r2SCAN run on Ir1 Sc1 Si1 [Pnma] finished: root-mean-square Fermi velocity = 2.93 10⁵ m/s
r2SCAN run on Ca1 P2 Pa1 [Fd-3m] finished: root-mean-square Fermi velocity = 2.43 10⁵ m/s
r2SCAN run on Ni15 P6 Rh5 Sc3 [R3m] finished: root-mean-square Fermi velocity = 1.48 10⁵ m/s
r2SCAN run on Mn1 Si1 Zr1 [Pnma] finished: root-mean-square Fermi velocity = 2.08 10⁵ m/s, excess of the majority spin's squared plasma frequency over the minority's = 0.0 eV²
r2SCAN run on Cs1 P2 Pt6 [I4/mmm] finished: root-mean-square Fermi velocity = 5.31 10⁵ m/s, ratio of the middle to the lowest plasma frequency = 7.0
r2SCAN run on Nb2CS MAX phase [P63/mmc] finished: root-mean-square Fermi velocity = 5.27 10⁵ m/s, ratio of the highest to the lowest plasma frequency = 1.94
r2SCAN run on Ir1 Lu1 Si1 [Pnma] finished: root-mean-square Fermi velocity = 3.73 10⁵ m/s, ratio of the middle to the lowest plasma frequency = 1.3
r2SCAN run on NiAs-type NbS finished: root-mean-square Fermi velocity = 5.87 10⁵ m/s, ratio of the highest to the lowest plasma frequency = 1.04
r2SCAN run on CrSi2-type WAl2 [P6222] finished: root-mean-square Fermi velocity = 2.40 10⁵ m/s
r2SCAN run on As2 Na2 Pd1 Ru1 [P4/nmm] finished: root-mean-square Fermi velocity = 3.79 10⁵ m/s, ratio of the middle to the lowest plasma frequency = 5.7
r2SCAN run on Zr3Fe8Cd [R3m] finished: root-mean-square Fermi velocity = 2.10 10⁵ m/s, excess of the majority spin's squared plasma frequency over the minority's = 2.6 eV²
r2SCAN run on Cu1 H2 La2 Ru1 [R3m] finished: root-mean-square Fermi velocity = 3.71 10⁵ m/s, ratio of the middle to the lowest plasma frequency = 1.0
r²SCAN+rVV10 run on Cd5 Hg6 Sr3 Te2 [R-3m] finished: root-mean-square Fermi velocity = 7.93 10⁵ m/s, resistivity times mean free path = 26.8 10⁻¹⁶ Ω m², resistivity times mean free path, along the best axis = 18.0 10⁻¹⁶ Ω m², highest plasma frequency of any direction = 4.86 eV, difference between the highest and the lowest plasma frequency = 4.31 eV
r2SCAN run on Ni2GeP5 [C2/m] finished: root-mean-square Fermi velocity = 3.20 10⁵ m/s
r2SCAN run on D019 Fe3Ge [P63/mmc] finished: root-mean-square Fermi velocity = 4.56 10⁵ m/s, excess of the majority spin's squared plasma frequency over the minority's = 15.9 eV²
r2SCAN run on Heusler Ir2MnAl [Fm-3m] finished: root-mean-square Fermi velocity = 4.91 10⁵ m/s